Relaxed structures from a DFT study of interstitial H near the interface of SiO2 on Si0.75Ge0.25(110) strained to Si

They can include metastable forms and reference structures, such as a clean host or a free molecule. Learned potentials proposed many of the starting structures, and made any amorphous part.

A periodic cell (Ge48H13O146Si256, net moment 1 μB), relaxed in HSE06:
463
Lattice="10.8886 11.5491 0 -10.8886 11.5491 0 -0.1192 0.8476 31.2664" pbc="T T T"
Si 1.51 4.097 0.557
Si -2.923 6.084 0.641
Si -9.387 11.873 0.644
Si 1.498 11.874 0.643
Si 1.51 15.647 0.556
Si -2.922 17.634 0.641
Si 2.862 6.042 0.683
Si 1.466 7.905 0.665
Si -8.158 9.884 0.729
Si 2.728 9.885 0.727
Si -2.953 13.72 0.656
Si 7.935 13.719 0.657
Si 2.861 17.591 0.686
Si 1.467 19.455 0.667
Si -2.826 9.944 0.812
Si 8.065 9.944 0.813
Si -7.986 13.757 0.793
Si 2.902 13.756 0.792
Si -4.181 8.039 0.851
Si 6.71 8.04 0.852
Si -4.26 11.777 0.869
Si 6.629 11.776 0.87
Si -4.203 15.692 0.853
Si 6.686 15.69 0.854
Si 0.002 0.308 2.518
Si -1.39 2.208 2.472
Si 0.017 4.128 2.463
Si -1.395 6.028 2.472
Si 0.001 11.857 2.518
Si -1.391 13.758 2.471
Si 0.017 15.676 2.462
Si -1.395 17.578 2.472
Ge 0.014 7.956 2.579
Si -1.351 9.93 2.621
Ge 0.014 19.505 2.58
Si -1.35 21.48 2.622
Si 4.026 6.051 2.718
Si -6.898 9.909 2.712
Si 3.988 9.909 2.711
Si 4.027 17.599 2.719
Ge -5.496 7.998 2.804
Ge 5.393 7.998 2.805
Si -5.543 11.801 2.797
Si 5.345 11.801 2.797
Si -6.838 13.734 2.802
Si 4.049 13.734 2.801
Ge -5.484 15.679 2.826
Ge 5.404 15.678 2.826
Si 1.283 4.166 4.492
Si -2.687 6.048 4.499
Si -9.654 11.822 4.549
Si 1.234 11.822 4.549
Si -2.729 13.748 4.472
Si 8.16 13.747 4.472
Si 1.283 15.715 4.492
Si -2.687 17.598 4.499
Si 2.667 6.051 4.607
Si 1.298 7.946 4.618
Ge -8.246 9.906 4.649
Ge -2.703 9.909 4.604
Ge 2.643 9.906 4.649
Ge 8.185 9.909 4.605
Si -4.103 11.843 4.624
Si 6.785 11.843 4.624
Si 2.667 17.6 4.607
Si 1.299 19.496 4.618
Si -4.062 7.948 4.678
Si 6.826 7.949 4.679
Ge -8.28 13.753 4.652
Ge 2.608 13.753 4.652
Si -4.028 15.684 4.67
Si 6.86 15.684 4.671
Si -0.039 0.245 6.513
Ge -1.423 2.17 6.482
Ge -0.022 4.154 6.496
Si 4.082 6.046 6.503
Si -1.392 6.093 6.466
Si -0.04 11.794 6.514
Ge -1.424 13.719 6.482
Ge -0.022 15.703 6.496
Si -1.392 17.642 6.466
Si 4.082 17.595 6.504
Si -5.455 7.974 6.573
Si -0.028 7.982 6.553
Si 5.434 7.974 6.574
Si -6.803 9.902 6.569
Si -1.377 9.891 6.582
Si 4.085 9.902 6.569
Si -5.429 11.81 6.564
Si 5.459 11.81 6.564
Ge -6.811 13.76 6.594
Ge 4.077 13.76 6.594
Si -5.419 15.698 6.559
Si 5.47 15.698 6.559
Si -0.027 19.532 6.553
Si -1.376 21.44 6.583
Ge -2.767 6.066 8.421
Ge -2.767 17.615 8.421
Si 1.335 4.11 8.479
Ge 2.717 6.055 8.471
Si -4.142 8.011 8.525
Si 1.337 8.001 8.475
Si 6.747 8.011 8.525
Si -8.149 9.876 8.502
Si -2.744 9.901 8.496
Si 2.739 9.876 8.502
Si 8.145 9.901 8.496
Ge -9.542 11.819 8.471
Si -4.096 11.818 8.49
Ge 1.346 11.819 8.472
Si 6.792 11.818 8.49
Si -2.764 13.741 8.468
Si 8.124 13.741 8.468
Si -8.187 13.773 8.532
Si 2.701 13.773 8.532
Si -4.115 15.654 8.493
Si 1.335 15.659 8.48
Si 6.774 15.653 8.493
Ge 2.717 17.604 8.471
Si 1.338 19.55 8.475
Si -1.399 2.19 10.389
Si -0.011 4.086 10.405
Ge -1.342 6.066 10.394
Si 4.078 6.09 10.426
Si 0.019 8.025 10.427
Si -1.376 9.903 10.409
Ge -5.485 11.816 10.442
Si -0.036 11.822 10.435
Ge 5.403 11.816 10.442
Si -1.399 13.739 10.389
Si -0.011 15.636 10.406
Ge -1.342 17.615 10.394
Si 4.078 17.639 10.426
Si 0.019 19.574 10.428
Si -1.376 21.452 10.409
Si -0.036 23.371 10.434
Si -5.459 7.989 10.478
Si 5.43 7.989 10.478
Si -6.854 9.863 10.468
Si 4.034 9.862 10.468
Si -6.879 13.753 10.464
Si 4.009 13.753 10.464
Ge -5.473 15.675 10.456
Ge 5.415 15.675 10.456
Si 1.319 4.103 12.344
Ge 2.676 6.069 12.347
Si -2.755 13.744 12.314
Si 8.133 13.744 12.313
Si 1.319 15.652 12.345
Ge 2.676 17.618 12.347
Ge -2.752 6.056 12.379
Si -4.144 7.995 12.432
Si 1.308 8.025 12.4
Si 6.745 7.995 12.432
Si -8.181 9.902 12.413
Ge -2.726 9.903 12.383
Si 2.708 9.902 12.414
Ge 8.162 9.903 12.382
Si -9.543 11.806 12.351
Si -4.112 11.838 12.397
Si 1.345 11.806 12.351
Si 6.776 11.839 12.397
Si -8.212 13.737 12.389
Si 2.676 13.737 12.389
Si -4.104 15.645 12.407
Si 6.784 15.645 12.407
Ge -2.752 17.606 12.379
Si 1.308 19.574 12.401
Ge -1.364 2.218 14.241
Ge -1.363 13.767 14.242
Si 0.011 4.156 14.287
Si -1.355 6.067 14.301
Ge 4.103 6.068 14.324
Si -0.025 7.982 14.345
Si -5.469 11.828 14.316
Ge 0.019 11.781 14.341
Si 5.419 11.828 14.316
Si -6.831 13.722 14.292
Si 4.057 13.722 14.293
Si -5.464 15.622 14.319
Si 5.424 15.622 14.319
Si 0.011 15.705 14.289
Si -1.355 17.616 14.3
Ge 4.102 17.618 14.325
Si -0.025 19.532 14.346
Ge 0.019 23.331 14.34
Si -5.46 8.038 14.389
Si 5.428 8.038 14.39
Si -6.855 9.922 14.381
Si -1.401 9.865 14.37
Si 4.033 9.922 14.382
Si -1.401 21.414 14.37
Si 1.462 4.101 16.14
Si 1.462 15.65 16.143
Ge -2.811 6.058 16.188
Si -4.13 11.828 16.243
Si 6.758 11.827 16.243
Si -8.106 13.72 16.248
Si 2.782 13.721 16.249
Si -4.142 15.639 16.247
Si 6.743 15.64 16.248
Ge -2.811 17.608 16.187
Si 2.731 6.037 16.26
Si -2.811 9.91 16.252
Si 8.078 9.909 16.252
Si -9.528 11.852 16.324
Si 1.36 11.852 16.326
Ge -2.683 13.743 16.26
Ge 8.203 13.744 16.258
Si 2.731 17.587 16.26
Si -4.198 8.021 16.386
Ge 1.306 7.974 16.355
Si 6.69 8.021 16.386
Si -8.177 9.926 16.365
Si 2.711 9.926 16.366
Ge 1.305 19.523 16.357
Si -1.367 5.938 18.043
Si -1.368 17.489 18.042
Si 0.196 4.196 18.057
Si 0.195 15.749 18.06
Si -1.215 2.329 18.164
Si 4.045 5.981 18.194
Si -0.234 7.979 18.235
Si -1.479 9.98 18.16
Si -5.434 11.796 18.198
Si -0.027 11.817 18.249
Si 5.455 11.796 18.198
Si -6.766 13.73 18.194
Si 4.122 13.73 18.195
Si -1.213 13.88 18.167
Si -5.434 15.653 18.213
Si 5.451 15.655 18.215
Si 4.041 17.533 18.196
Si -0.231 19.528 18.241
Si -1.478 21.528 18.16
Si -0.028 23.366 18.245
Si -5.607 7.947 18.363
Si 5.282 7.947 18.364
Si -6.89 9.979 18.369
Si 4 9.979 18.37
O -2.278 5.496 19.349
O -2.281 17.048 19.346
H -7.687 13.723 19.368
H 3.2 13.722 19.368
O -2.243 14.301 19.382
O 8.644 14.299 19.379
O 1.054 4.332 19.472
O -4.457 11.73 19.522
O 6.431 11.73 19.522
O 1.047 15.895 19.478
O 3.126 5.955 19.555
O -2.355 10.126 19.552
O 8.534 10.127 19.551
O -10.033 11.595 19.614
O 0.857 11.593 19.618
O -4.49 15.647 19.57
O 6.398 15.649 19.569
O 3.118 17.515 19.554
O -7.763 10.291 19.743
O 3.13 10.295 19.746
O -4.803 7.684 19.796
O 6.086 7.684 19.798
Si -2.916 4.122 19.923
Si -2.916 15.674 19.923
Si 1.921 5.329 20.414
Si 1.916 16.89 20.42
Si 0.287 7.928 20.507
Si -3.463 10.869 20.454
Si 7.426 10.87 20.454
Si 0.285 19.482 20.518
Si -9.116 10.662 20.569
Si 1.775 10.659 20.571
O 1.026 6.552 20.967
O 1.089 9.256 20.973
O 1.027 18.111 20.986
O 1.083 20.813 20.979
H -1.025 7.959 21.179
H -1.029 19.511 21.183
Si -4.779 8.2 21.322
Si 6.114 8.199 21.325
O -4.234 9.72 21.29
O 6.658 9.72 21.291
O -2.623 4.123 21.484
O -2.813 11.904 21.508
O 8.076 11.905 21.508
O -2.619 15.68 21.484
O 2.493 4.518 21.674
O 2.495 16.073 21.673
O -8.933 11.472 21.943
O -6.254 8.233 22.001
O 4.64 8.232 22.007
O 1.952 11.461 21.952
O -3.902 7.226 22.293
O -3.894 18.776 22.294
O -7.812 13.658 22.585
O 3.07 13.658 22.568
O -5.944 15.521 22.571
O 4.941 15.518 22.571
Si -7.539 15.241 22.738
Si 3.346 15.239 22.733
Si -2.176 4.597 22.938
Si -2.169 16.149 22.939
O -1.717 6.156 23.004
Si -3.192 12.382 23.005
Si 7.696 12.382 23.004
O -4.282 13.563 23.013
O 6.602 13.559 23.013
O -1.707 17.708 23.01
Si -8.818 12.532 23.154
Si 2.074 12.532 23.154
O -0.938 3.715 23.453
Si -2.79 7.275 23.489
H 0.684 7.478 23.486
O -0.935 15.261 23.451
Si -2.783 18.825 23.489
O 0.695 1.688 23.634
Si -6.436 8.348 23.606
Si 4.458 8.351 23.612
O 0.697 13.232 23.639
Si -4.81 14.965 23.597
Si 6.074 14.961 23.598
O -2.466 8.866 23.66
O -2.461 20.416 23.663
O -3.535 4.38 23.81
O -3.872 11.159 23.774
O 7.018 11.158 23.774
O -1.861 12.819 23.778
O 9.025 12.821 23.779
O -3.53 15.932 23.809
O -7.664 9.303 23.978
O 3.231 9.311 23.979
Si -0.688 2.29 24.181
O 4.104 6.885 24.219
O -5.056 8.916 24.247
Si -0.687 13.837 24.181
O 4.105 18.43 24.213
O 2.938 4.063 24.267
O 5.839 8.916 24.253
O 2.932 15.601 24.265
Si -3.653 9.713 24.409
Si 7.241 9.713 24.411
O -8.214 11.787 24.461
O 2.695 11.8 24.462
H 0.457 9.213 24.6
H 0.396 20.745 24.832
O 0.802 21.611 24.837
O 0.816 10.062 24.86
O -3.051 6.851 25.05
Si -8.492 10.274 24.973
Si 2.411 10.288 24.975
O -5.549 14.826 25.04
O 5.335 14.821 25.04
O -3.048 18.401 25.051
Si -6.991 15.359 25.556
Si 3.892 15.353 25.554
Si 3.607 18.256 25.748
O -0.774 2.539 25.786
Si 3.609 6.709 25.755
O -0.775 14.089 25.786
O 2.008 6.958 25.874
O 2.006 18.513 25.865
O -3.29 9.937 25.964
O 7.609 9.941 25.965
O -0.597 7.141 26.147
O -0.593 18.704 26.141
O -1.832 4.88 26.34
O 4.015 5.244 26.303
Si -2.079 6.476 26.293
O -1.818 16.436 26.343
O 4.005 16.79 26.298
Si -2.074 18.03 26.293
O -8.002 10.03 26.502
O 2.901 10.05 26.505
H -4.223 12.265 26.477
H 6.671 12.267 26.476
O 3.258 14.247 26.525
O -7.627 14.251 26.523
O -6.516 7.846 26.582
O 4.372 7.854 26.586
Si 0.808 7.05 26.949
Si 0.81 18.594 26.946
Si -1.422 3.446 26.96
Si -4.111 10.901 26.99
Si 6.787 10.904 26.991
Si -1.42 14.997 26.96
O -5.563 10.269 27.199
O 5.338 10.267 27.205
Si -6.804 9.275 27.284
Si 4.09 9.283 27.288
O -2.759 7.039 27.642
O -2.747 14.362 27.648
O -2.751 18.592 27.643
O 8.144 14.354 27.652
O -9.492 12.868 27.818
O 1.392 12.867 27.821
O 0.89 5.791 27.93
O 1.009 8.33 27.896
O 0.89 17.331 27.919
O 1.009 19.872 27.898
Si 2.662 13.846 27.957
Si -8.224 13.85 27.955
O -0.394 3.608 28.2
O -0.394 15.152 28.204
O -3.388 10.904 28.433
O 7.508 10.91 28.434
O -1.004 12.044 28.575
O 9.892 12.044 28.577
O 2.186 3.649 28.716
O -1.197 9.447 28.737
O 2.186 15.195 28.719
O -1.192 20.998 28.737
Si 0.804 4.477 28.833
O -7.023 8.884 28.843
O 3.867 8.891 28.846
O -7.124 13.067 28.847
O 3.763 13.063 28.848
Si 0.804 16.022 28.833
O -3.495 4.96 28.946
O -3.495 16.515 28.945
Si -3.461 6.557 29.006
Si -10.325 12.133 28.985
Si 0.556 12.134 28.987
Si -3.419 14.919 29.014
Si 7.47 14.914 29.015
Si -3.458 18.111 29.006
O -4.969 7.143 29.095
Si 0.366 9.199 29.075
Si -1.947 10.833 29.104
Si 8.948 10.835 29.107
O -4.941 14.411 29.106
O 5.948 14.406 29.106
O -4.965 18.699 29.093
Si 0.37 20.747 29.075
O 1.131 22.174 29.147
O 1.124 10.627 29.153
Si -6.122 7.991 29.855
Si 4.769 7.995 29.856
Si -6.078 13.637 29.934
Si 4.81 13.633 29.935
O -2.576 6.992 30.304
O -2.57 14.481 30.333
O 8.319 14.477 30.335
O -2.573 18.544 30.305
O 0.559 4.853 30.387
O -10.204 12.882 30.416
O 0.677 12.885 30.417
O 0.561 16.408 30.384
O 0.492 8.526 30.535
O 0.495 20.076 30.536
O 3.782 6.994 30.661
O -2.05 10.925 30.706
O 8.844 10.924 30.709
O 3.779 18.541 30.662
O -5.371 12.477 30.805
O 5.517 12.474 30.807
O -5.375 8.998 30.87
O 5.516 9.001 30.872
H -7.326 10.753 30.862
H 3.561 10.754 30.861
O -6.893 14.613 30.931
O 3.995 14.611 30.93
H -5.299 16.58 31.006
H 5.589 16.578 31.007

A periodic cell (Ge48H13O146Si256, charge -1), relaxed in HSE06:
463
Lattice="10.8886 11.5491 0 -10.8886 11.5491 0 -0.1192 0.8476 31.2664" pbc="T T T"
Si 1.51 4.097 0.547
Si -2.925 6.082 0.638
Si -9.384 11.874 0.645
Si 1.498 11.871 0.64
Si 1.508 15.643 0.556
Si -2.92 17.635 0.641
Si 2.865 6.04 0.681
Si 1.468 7.902 0.65
Si -8.157 9.884 0.731
Si 2.729 9.882 0.723
Si -2.952 13.719 0.654
Si 7.936 13.717 0.656
Si 2.857 17.588 0.688
Si 1.467 19.455 0.669
Si -4.182 8.037 0.849
Si -2.827 9.942 0.806
Si 8.067 9.945 0.811
Si -7.986 13.759 0.791
Si 2.902 13.753 0.789
Si 6.712 8.04 0.852
Si -4.261 11.777 0.863
Si 6.628 11.775 0.868
Si -4.2 15.692 0.852
Si 6.685 15.688 0.851
Si 0.002 0.308 2.517
Si -1.391 2.208 2.47
Si 0.018 4.127 2.456
Si -1.397 6.027 2.468
Si 0 11.855 2.516
Si -1.392 13.756 2.471
Si 0.016 15.674 2.463
Si -1.394 17.577 2.473
Ge 0.013 7.955 2.565
Si -1.353 9.929 2.616
Ge 0.014 19.505 2.582
Si -1.35 21.48 2.622
Si 4.026 6.05 2.716
Si -6.898 9.909 2.713
Si 3.987 9.908 2.708
Si 4.024 17.598 2.72
Ge -5.496 7.996 2.804
Ge 5.393 7.998 2.803
Si -5.542 11.802 2.793
Si 5.344 11.8 2.795
Si -6.838 13.735 2.8
Si 4.047 13.732 2.8
Ge -5.482 15.679 2.824
Ge 5.403 15.676 2.824
Si 1.282 4.166 4.489
Si -2.688 6.047 4.497
Si -9.655 11.822 4.55
Si 1.232 11.82 4.549
Si -2.729 13.746 4.473
Si 8.159 13.747 4.471
Si 1.281 15.714 4.494
Si -2.687 17.597 4.5
Si 2.666 6.051 4.604
Si 1.296 7.946 4.605
Ge -2.704 9.908 4.602
Ge 2.642 9.905 4.646
Ge 8.184 9.909 4.605
Si -4.104 11.843 4.622
Si 6.784 11.843 4.623
Si 2.665 17.599 4.609
Si 1.298 19.496 4.62
Si -4.064 7.947 4.679
Si 6.825 7.948 4.679
Ge -8.246 9.906 4.651
Ge -8.28 13.754 4.651
Ge 2.607 13.751 4.652
Si -4.029 15.684 4.671
Si 6.858 15.683 4.669
Si -0.04 0.246 6.514
Ge -1.425 2.171 6.484
Ge -0.022 4.155 6.496
Si 4.079 6.046 6.504
Si -1.395 6.092 6.466
Si -0.029 7.982 6.539
Si -0.04 11.793 6.514
Ge -1.425 13.718 6.485
Ge -0.023 15.703 6.499
Si -1.394 17.642 6.468
Si 4.08 17.595 6.506
Si -5.456 7.974 6.575
Si 5.432 7.974 6.574
Si -6.804 9.902 6.571
Si -1.379 9.891 6.581
Si 4.083 9.902 6.568
Si -5.43 11.81 6.563
Si 5.459 11.81 6.563
Ge -6.813 13.76 6.595
Ge 4.074 13.759 6.595
Si -5.419 15.698 6.56
Si 5.468 15.697 6.559
Si -0.029 19.532 6.555
Si -1.378 21.441 6.584
Ge -2.768 6.065 8.425
Ge -2.768 17.616 8.424
Si 1.332 4.112 8.482
Ge 2.716 6.056 8.472
Si -4.144 8.01 8.527
Si 1.335 8.002 8.457
Si 6.744 8.011 8.527
Si -8.151 9.877 8.504
Si -2.746 9.901 8.497
Si 2.738 9.876 8.5
Si 8.143 9.902 8.497
Ge -9.544 11.82 8.474
Si -4.1 11.818 8.491
Ge 1.342 11.818 8.476
Si 6.79 11.819 8.491
Si -2.766 13.741 8.471
Si 8.123 13.742 8.47
Si -8.189 13.775 8.534
Si 2.698 13.772 8.535
Si -4.116 15.653 8.495
Si 1.333 15.659 8.483
Si 6.771 15.654 8.493
Ge 2.715 17.604 8.474
Si 1.336 19.551 8.477
Si -1.402 2.192 10.392
Si -0.013 4.089 10.411
Ge -1.346 6.067 10.401
Si 4.075 6.09 10.43
Si 0.018 8.026 10.405
Si -1.381 9.902 10.411
Ge -5.488 11.818 10.445
Si -0.039 11.82 10.442
Ge 5.402 11.816 10.444
Si -1.402 13.738 10.395
Si -0.014 15.635 10.41
Ge -1.345 17.615 10.398
Si 4.075 17.64 10.429
Si 0.016 19.575 10.43
Si -1.379 21.454 10.411
Si -0.038 23.373 10.438
Si -5.459 7.989 10.482
Si 5.426 7.99 10.479
Si -6.856 9.863 10.471
Si 4.031 9.864 10.469
Si -6.883 13.755 10.467
Si 4.005 13.752 10.467
Ge -5.474 15.676 10.459
Ge 5.411 15.674 10.457
Si -2.758 13.744 12.321
Si 8.131 13.746 12.318
Si 1.315 4.107 12.354
Ge -2.753 6.054 12.392
Ge 2.674 6.073 12.351
Si -4.144 7.996 12.436
Si 1.302 8.027 12.371
Si 6.74 7.997 12.435
Si -8.183 9.904 12.416
Ge -2.727 9.905 12.39
Si 2.704 9.902 12.413
Ge 8.158 9.905 12.384
Si -9.545 11.808 12.355
Si -4.115 11.838 12.399
Si 1.338 11.805 12.363
Si 6.772 11.841 12.401
Si -8.215 13.742 12.394
Si 2.672 13.735 12.394
Si -4.108 15.645 12.412
Si 6.779 15.646 12.407
Si 1.316 15.651 12.35
Ge -2.757 17.607 12.383
Ge 2.673 17.618 12.351
Si 1.306 19.575 12.402
Ge -1.365 2.227 14.248
Si 0.011 4.166 14.303
Si -1.358 6.078 14.314
Ge 4.091 6.072 14.34
Si -0.017 7.983 14.309
Si -5.466 11.829 14.323
Si 5.41 11.824 14.318
Si -6.831 13.722 14.296
Si 4.053 13.722 14.297
Ge -1.368 13.762 14.253
Si -5.471 15.627 14.323
Si 5.424 15.621 14.322
Si 0.005 15.702 14.294
Si -1.359 17.615 14.305
Ge 4.103 17.618 14.326
Si -0.031 19.534 14.347
Ge 0.015 23.336 14.343
Si -5.459 8.039 14.396
Si 5.418 8.041 14.389
Si -6.853 9.924 14.382
Si -1.404 9.854 14.377
Si 4.018 9.922 14.391
Ge 0.015 11.775 14.359
Si -1.405 21.418 14.372
Si 1.459 15.645 16.147
Si 1.469 4.115 16.157
Ge -2.782 6.07 16.231
Si -4.115 11.807 16.243
Si 6.751 11.832 16.245
Si 6.756 15.658 16.239
Ge -2.821 17.608 16.189
Si 2.699 6.077 16.262
Si -2.78 9.896 16.286
Si 8.068 9.911 16.252
Si 1.356 11.842 16.35
Si -9.527 11.86 16.325
Si -8.106 13.729 16.252
Ge -2.691 13.742 16.274
Si 2.777 13.714 16.254
Ge 8.2 13.75 16.265
Si -4.155 15.639 16.256
Si 2.724 17.585 16.256
Si -4.188 8.022 16.384
Ge 1.213 7.972 16.361
Si 6.679 8.023 16.387
Si -8.178 9.932 16.364
Si 2.674 9.89 16.361
Ge 1.307 19.526 16.352
Si -1.368 17.485 18.037
Si 0.185 4.258 18.062
Si -1.31 6.056 18.08
Si 0.188 15.735 18.064
Si -1.201 2.368 18.16
Si 4.002 6.001 18.211
Si -1.419 9.868 18.185
Si -5.421 11.792 18.196
Si 5.431 11.783 18.194
Si -6.759 13.726 18.196
Si 4.128 13.738 18.194
Si -1.213 13.856 18.182
Si -5.459 15.673 18.22
Si 5.461 15.664 18.2
Si 4.041 17.533 18.185
Si -0.235 19.53 18.23
Si -1.475 21.539 18.151
Si -0.033 23.387 18.244
Si -0.049 11.769 18.269
Si -5.608 7.948 18.353
Si 5.267 7.949 18.366
Si -0.032 7.981 18.421
Si -6.888 9.982 18.367
Si 3.963 9.967 18.368
O -2.28 17.052 19.345
O -2.246 5.541 19.361
H -7.687 13.71 19.365
H 3.205 13.735 19.367
O -2.25 14.304 19.388
O 8.654 14.334 19.374
O 1.015 4.397 19.497
O 8.538 10.133 19.545
O -4.439 11.712 19.516
O 6.413 11.711 19.517
O 6.416 15.689 19.547
O 1.043 15.891 19.483
O 3.12 17.508 19.547
O 3.102 5.994 19.585
O -2.351 10.072 19.551
O -10.039 11.601 19.615
O -4.496 15.663 19.567
O -7.769 10.293 19.74
O 0.824 11.55 19.651
O -4.817 7.677 19.795
O 6.094 7.69 19.791
O 3.117 10.287 19.757
Si -2.897 4.169 19.905
Si -2.922 15.679 19.918
Si -3.445 10.838 20.438
Si 7.425 10.87 20.444
Si 1.918 16.889 20.415
Si 1.911 5.351 20.455
Si 0.284 19.48 20.505
Si 1.768 10.638 20.598
Si -9.122 10.663 20.562
O 1.032 18.113 20.98
O 1.074 20.814 20.973
H -1.029 7.951 21.099
O 1.141 9.255 21.1
O 1.08 6.507 21.187
H -1.03 19.503 21.173
Si -4.788 8.195 21.318
Si 6.13 8.199 21.317
O -4.238 9.712 21.293
O 6.68 9.717 21.298
O -2.639 4.14 21.478
O -2.794 11.873 21.499
O 8.069 11.916 21.492
O -2.63 15.693 21.482
O 2.542 4.427 21.616
Si 0.367 7.913 21.563
O 2.501 16.078 21.674
O -8.941 11.463 21.946
O 1.974 11.504 21.947
O -6.265 8.23 22
O 4.661 8.233 22.009
O -3.921 7.218 22.3
O -3.876 18.776 22.289
O -7.762 13.613 22.614
O 3.106 13.677 22.6
O -5.912 15.499 22.563
O 4.956 15.542 22.577
Si -7.506 15.204 22.717
Si 3.361 15.262 22.739
Si -2.174 4.598 22.928
Si -2.162 16.149 22.934
O -1.724 6.159 23.01
H 0.396 7.957 23.046
Si -3.163 12.367 22.99
Si 7.701 12.387 22.991
O -4.239 13.56 23.01
O 6.599 13.557 23.017
O -1.691 17.704 23.015
Si -8.809 12.516 23.159
Si 2.1 12.547 23.161
O -0.927 3.721 23.434
O -0.929 15.253 23.437
Si -2.806 7.271 23.489
Si -2.768 18.825 23.485
O 0.711 1.698 23.629
Si -6.446 8.344 23.602
Si 4.486 8.351 23.611
Si -4.784 14.953 23.597
Si 6.083 14.964 23.599
O -2.483 8.862 23.66
O 0.727 13.251 23.656
O -2.436 20.414 23.662
O -3.519 4.368 23.819
O -3.859 11.164 23.779
O 7.039 11.157 23.768
O -1.823 12.793 23.759
O 9.037 12.829 23.755
O -3.512 15.929 23.821
O -7.691 9.278 23.978
O 3.269 9.324 23.979
Si -0.678 2.298 24.163
O 2.961 4.056 24.24
O 4.12 6.887 24.214
O -5.077 8.935 24.246
Si -0.673 13.834 24.172
O 4.116 18.425 24.22
O 5.867 8.909 24.259
H 0.542 9.298 24.281
O 2.944 15.632 24.269
Si -3.665 9.713 24.407
Si 7.266 9.715 24.406
O -8.234 11.761 24.474
O 2.704 11.799 24.469
H 0.384 20.715 24.796
O 0.852 9.964 24.901
O 0.783 21.581 24.861
O -3.071 6.848 25.05
Si -8.511 10.25 24.978
Si 2.433 10.283 24.977
O -5.533 14.813 25.036
O 5.34 14.823 25.041
O -3.038 18.405 25.048
Si -6.98 15.351 25.535
Si 3.901 15.361 25.555
Si 3.603 6.7 25.74
O -0.775 2.545 25.771
O 2.002 6.942 25.844
O -0.782 14.089 25.778
Si 3.621 18.255 25.754
O 2.019 18.51 25.875
O -3.308 9.927 25.967
O 7.635 9.949 25.961
O -0.61 7.132 26.137
O -0.583 18.701 26.14
O -1.849 4.877 26.336
O 4.016 5.235 26.285
Si -2.09 6.473 26.287
O -1.815 16.438 26.344
O 4.02 16.791 26.312
Si -2.067 18.032 26.29
O -8.008 10.014 26.505
O 2.923 10.07 26.511
H -4.225 12.263 26.48
H 6.648 12.256 26.468
O -7.624 14.245 26.504
O 3.257 14.253 26.52
O -6.501 7.847 26.587
O 4.354 7.841 26.588
Si -1.422 3.446 26.949
Si 0.803 7.057 26.917
Si 0.817 18.593 26.949
Si -4.117 10.898 26.993
Si 6.795 10.897 26.986
Si -1.42 14.996 26.955
O 5.364 10.228 27.212
O -5.573 10.279 27.216
Si -6.805 9.271 27.289
Si 4.093 9.273 27.29
O -2.766 7.037 27.639
O -2.745 14.362 27.647
O -2.743 18.595 27.641
O 8.151 14.348 27.651
O -9.486 12.87 27.813
O 1.394 12.867 27.815
O 0.89 5.806 27.916
O 1.014 8.336 27.867
Si -8.219 13.856 27.939
O 0.891 17.328 27.921
O 1.011 19.868 27.904
Si 2.665 13.847 27.951
O -0.388 3.615 28.184
O -0.391 15.147 28.198
O -3.386 10.899 28.432
O 7.517 10.926 28.429
O -1.002 12.041 28.572
O 9.9 12.05 28.577
O 2.192 3.66 28.693
O -1.191 9.444 28.73
O 2.188 15.192 28.719
O -1.189 21.005 28.736
Si 0.809 4.488 28.813
O -7.028 8.874 28.846
O 3.866 8.887 28.849
O -7.12 13.076 28.836
O 3.767 13.063 28.84
Si 0.804 16.018 28.832
O -3.49 4.956 28.946
O -3.486 16.518 28.944
Si -3.462 6.552 29.004
Si -10.316 12.136 28.982
Si 0.559 12.132 28.98
Si -3.415 14.922 29.013
Si 7.476 14.909 29.012
Si -3.452 18.114 29.003
O -4.972 7.133 29.098
Si 0.374 9.195 29.054
O 1.129 10.626 29.141
Si -1.943 10.827 29.1
Si 8.954 10.843 29.105
O -4.938 14.419 29.107
O 5.953 14.403 29.105
O -4.96 18.7 29.091
Si 0.372 20.75 29.076
O 1.137 22.175 29.144
Si -6.124 7.983 29.857
Si 4.773 7.993 29.855
Si -6.078 13.642 29.929
Si 4.812 13.631 29.931
O -2.577 6.991 30.301
O -2.566 14.482 30.332
O 8.323 14.473 30.334
O -2.569 18.548 30.304
O 0.568 4.856 30.371
O -10.194 12.884 30.413
O 0.68 12.88 30.411
O 0.559 16.402 30.383
O 0.508 8.517 30.512
O 0.493 20.082 30.538
O 3.79 6.988 30.662
O -2.047 10.917 30.703
O 8.846 10.93 30.707
O 3.777 18.534 30.665
O -5.372 12.48 30.799
O 5.518 12.472 30.803
O -5.377 8.994 30.868
O 5.519 9 30.87
H -7.326 10.752 30.862
H 3.561 10.756 30.856
O -6.897 14.616 30.925
O 3.995 14.607 30.926
H -5.294 16.579 31.003
H 5.589 16.573 31.003
